amorphous InGaZnO4 with a low mass density of 5.53 g cm⁻³, O atom (neighbours Zn at 1.84 Å (which has 4 O), Zn at 1.87 Å (4 O), In at 2.11 Å (5 O)), defect-free, quenched sample 3, 1 eV broadening, energy scale calibrated to ZnO's measured peak
functional: r2SCAN with a full core hole
remark: such values missed their lab check; a learned potential made the glass
onset of the O K-edge absorption (where the cross-section reaches 0.25 Mb): 531.53 eV
centroid of the O K-edge absorption (over 528 to 548 eV): 538.71 eV
peak energy of the O K-edge absorption (1st of 5 peaks): 533.2 eV
peak energy of the O K-edge absorption (2nd of 5 peaks): 536.7 eV
peak energy of the O K-edge absorption (3rd of 5 peaks): 538.9 eV
peak energy of the O K-edge absorption (4th of 5 peaks): 544.5 eV